Computed values

Compound; Symmetry; Theory; Result
monoclinic Zr2TiN2; C2/m, monoclinic; DFT-r2SCAN; "r2SCAN logarithmically averaged phonon energy ħω_log 30.7 meV; r2SCAN London penetration depth λL in the clean limit 69 nm; r2SCAN superconducting coherence length in the clean limit 3310 nm; twice the first moment of the Eliashberg function α²F(ω) in r2SCAN 536 meV²"
ZnSc2CrO6; P1; r2SCAN+U; net magnetization 0.20 μ_B/atom
BiB4N4; R-3m; vdW-DF3-opt2; average volume per atom 13.9 Å³ per atom
orthorhombic ScSi3; Pmma, orthorhombic; DFT-r2SCAN; calculated E_gap 0.00 eV